Simulation summary

PBEsol predicts that Fe2CoPtNi4 (Pmm2) (+3% uniaxial strain along [010]) has a longest distance from Pt to its first shell of neighbours of 2.590 Å and a mean transverse strain of -0.978 %.
r2SCAN predicts that MnFePt6 (P4/mmm) (+1% [110] uniaxial strain) has a magnetic moment of 1.18 μB per atom.
PBEsol gives Ga2TeS (R-3m) (+0.5% (10-10) biaxial strain) a volume of 21.0 Å³ per atom.
LDA gives HZO (P-4m2) (under biaxial strain of +2.4% in the (001) plane, other dimensions fixed) an energy relative to the unstrained cell of 23.88 meV/atom and a mean in-plane stress, positive in tension of 14.17 GPa.
MACE-MPA-0 (machine-learned potential) gives PtAl4 (C2/m) (at 10 GPa) a volume of 14.5 Å³ per atom.
PW91 predicts that a 2D sheet of NbMoS4 (+3% in-plane uniaxial strain perpendicular to the shortest lattice vector) has a density of states within about 0.2 eV of the Fermi level of 0.487 states/eV per atom, an energy relative to the unstrained cell of 8.655 meV/atom and a uniaxial stress, positive in tension of 3.036 N/m.
r²SCAN+rVV10 gives Pt4S3Se5 (P3m1) a density of states within about 0.4 eV of the Fermi level of 0.171 states/eV per atom.
PBE predicts that FeCoNi (I4mm) (under 16 GPa) has a change in volume of -7.013 %.
rev-vdW-DF2 predicts that NbWTe4 (P-6m2) (-2% [1-100] uniaxial strain) has a density of states within about 0.2 eV of the Fermi level of 0.617 states/eV per atom, an energy relative to the unstrained cell of 3.410 meV/atom and a uniaxial stress, positive in tension of -1.896 GPa.
MACE-MPA-0 (machine-learned potential) gives Ge3Si5 (Cmm2) (+1.6% uniaxial strain along [010]) a volume of 21.5 Å³ per atom.
GW (G0W0@PBE) predicts that diamond cubic silicon has a calculated smallest direct gap of 3.206 eV. In the lab, it shows a smallest direct gap of 3.4 eV (300 K).
SevenNet-l3i5 (machine-learned potential) gives YSc2InN4 (I-4m2) an elastic constant C44 of 105.9 GPa, a Poisson's ratio (Hill average) of 0.255, a longitudinal speed of sound in a polycrystal of 7.375 km/s, a transverse speed of sound in a polycrystal of 4.230 km/s and an elastic Debye temperature of 597.9 K.
PBEsol predicts that Au2PdAg (F-43m) has a calculated band gap of 0.00 eV.
PBE+U gives NiGa2O4 (R3m) (+2.25% uniaxial strain along [0001]) a magnetic moment of 0.00 μB per atom.
PBEsol gives a 2D sheet of indium monosulfide (+3.2% in-plane uniaxial strain perpendicular to the shortest lattice vector) an electron affinity of 4.63 eV.
PBE predicts that monoclinic nickel tungstate (+1.2% [100] uniaxial strain) has a longest distance from Ni to its first shell of neighbours of 2.078 Å and a mean transverse strain of -0.348 %.